{"compound": "Sc₂O₃", "space_group": "R3̄c, rhombohedral", "method": "r²SCAN shifted to the HSE06 gap", "static refractive index n(0)": 1.99, "ε_∞": 3.97, "refractive index at a wavelength of 589 nm": 2.03, "Δn (long-wavelength limit)": 0.063, "589 nm birefringence": 0.068, "Abbe number V_d": 40, "experiment": "Sc2O3 (Ia-3): electronic permittivity = 4 (square of refractive index); Sc2O3 (cubic, Ia-3): refractive index = 1.9943 (at 589 nm)"}
{"compound": "Cu₂MoO₄", "space_group": "Fddd, orthorhombic", "method": "r²SCAN shifted to the HSE06 gap", "static refractive index n(0)": 2.42, "ε_∞": 5.86, "refractive index at a wavelength of 589 nm": 2.84, "Δn (long-wavelength limit)": 0.155, "589 nm birefringence": 0.342, "photon energy at which the direct absorption coefficient reaches 1 μm⁻¹ [eV]": 2.23}
{"compound": "BaNi₂Sc₈O₁₅", "space_group": "Cmc2₁, orthorhombic", "method": "r²SCAN+U shifted to the HSE06 gap", "static refractive index n(0)": 1.99, "ε_∞": 3.96, "refractive index at a wavelength of 589 nm": 2.03, "Δn (long-wavelength limit)": 0.021, "589 nm birefringence": 0.022, "Abbe number V_d": 39}
{"compound": "Fr2Pt3S4", "space_group": "Fmmm", "method": "r²SCAN+rVV10 shifted to the HSE06 gap", "static refractive index n(0)": 2.48, "ε_∞": 6.16, "refractive index at a wavelength of 589 nm": 2.67, "Δn (long-wavelength limit)": 0.160, "589 nm birefringence": 0.148, "Abbe number V_d": 8.7}
{"compound": "NaLiFe₂Cl₈", "space_group": "I4̄m2, tetragonal", "method": "r²SCAN+U+rVV10 shifted to the HSE06 gap", "static refractive index n(0)": 1.79, "ε_∞": 3.19, "refractive index at a wavelength of 589 nm": 1.86, "Δn (long-wavelength limit)": 0.069, "589 nm birefringence": 0.083, "Abbe number V_d": 13}
{"compound": "SiAs", "space_group": "R-3m", "method": "r²SCAN+rVV10 shifted to the HSE06 gap", "static refractive index n(0)": 3.17, "ε_∞": 10.1, "refractive index at a wavelength of 589 nm": 3.60, "Δn (long-wavelength limit)": 0.243, "589 nm birefringence": 0.187, "photon energy at which the direct absorption coefficient reaches 1 μm⁻¹ [eV]": 2.45}
{"compound": "C₁₇H₁₇FO₂", "space_group": "P1̄, triclinic", "method": "r²SCAN+rVV10 shifted to the HSE06 gap", "static refractive index n(0)": 1.73, "ε_∞": 3.01, "refractive index at a wavelength of 589 nm": 1.77, "Δn (long-wavelength limit)": 0.259, "589 nm birefringence": 0.302, "Abbe number V_d": 23}
{"compound": "Li₂BaV₂O₇", "space_group": "R32, rhombohedral", "method": "r²SCAN shifted to the HSE06 gap", "static refractive index n(0)": 1.75, "ε_∞": 3.06, "refractive index at a wavelength of 589 nm": 1.79, "Δn (long-wavelength limit)": 0.039, "589 nm birefringence": 0.036, "Abbe number V_d": 27}